First-principles data

Q: What does hybrid DFT (HSE06) give for RbScSeS (Pm, No. 6) (1 + 1 superlattice) (remark: doubtful)?
A: The electron band mass is 0.68 m0.

Q: What does DFT (PBEsol) give for Y2SeSF2 (P2/m, No. 10) (1 + 1 superlattice)?
A: The electron band mass is 0.70 m0.

Task: estimate the SCAN result for Ag2AlGaS4 (silver aluminum gallium sulfide) (I-4, No. 82) (1 + 1 superlattice).
Answer: electron band mass 0.21 m0

Task: estimate the MS1 result for Ba2Sr2SeSTe2 (Pm) (2 + 2 superlattice) (remark: doubtful).
Answer: electron band mass 0.42 m0

Q: What does DFT (PBEsol) give for CaPb2Se3 (calcium lead selenide) (Immm, No. 71)?
A: The electron band mass is 0.21 m0.

Q: What does r²SCAN+D4 give for BaSrCd2Bi2H2 (P4mm, No. 99) (1 + 1 superlattice)?
A: The electron band mass is 0.18 m0.

Task: estimate the DFT (r2SCAN) result for CsAg2IBrCl (Pmmn, No. 59) (2 + 2 superlattice).
Answer: electron band mass 0.38 m0

Q: What does DFT (r2SCAN) give for Pt2Ge2TeSe (P21) (2 + 2 superlattice) (remark: doubtful: the gap is so narrow that the bands may be inverted)?
A: The electron band mass is 0.25 m0.